Compound	Space group	Case	Functional	Remark	Result
tetragonal SrPbGe2O6	No. 123	uniaxial strain ∥ [001]: +2.25%	PBEsol	-	mean transverse normal strain -0.612 %
tetragonal YNbSi4	No. 139	-	PBE	-	atomic volume 19 Å^3/atom
PtNiSi2	P4mm	+1% uniaxial strain along [100]	PBEsol	-	N(E) within ~0.2 eV of E_F 0.268 states/eV per atom; avg. Fermi velocity v_F 5.596 10⁵ m/s; total energy per atom referenced to zero strain 0.271 meV per atom; σ_uniaxial (tensile > 0) 0.702 GPa
monoclinic ordered Si0.5Ge0.5	No. 8	-	LDA	doubtful: it includes the strain energy of another functional's geometry	heat of formation 0.0 eV per atom
monoclinic Cu2Ag5In3	No. 6	(001) in-plane biaxial strain of -3%	PBE	-	a-axis lattice constant 6.451 angstrom; b-axis length 3.038 angstrom; unit-cell edge length c 9.703 angstrom; mass per unit volume 8.964 g/cc; mean nearest-neighbour (NN) spacing 2.760 angstrom; shortest Ag–neighbor distance in the first coordination shell 2.734 angstrom
TiPt2S2Se4	-	sheet, +2% uniaxial strain along a shortest lattice vector	PBEsol	-	electron effective mass m* 0.89 mₑ
hexagonal Ga3AlB2N6	No. 187	-	HSE06	-	calculated band gap 2.8 eV
orthorhombic Sr2HfZrO6	No. 51	-	MACE-MPA-0 (machine-learned potential)	-	maximum zone-centre vibrational frequency of the computational cell 762.9 cm⁻¹; energy relative to the ordered C2/m structure 0.544 meV per atom